Simulation summary

Formula	System	Method	Remark	Energy of mixing from ZrTiSe4 and ZrTiTe4 as such sheets [meV/atom]
ZrTiTe2Se2	isolated sheet	HSE03	doubtful: it includes the strain energy of another functional's geometry	10.41
Zr2Ti2TeSe7	sheet	PET-OMAD-S (machine-learned potential)	-	-4.749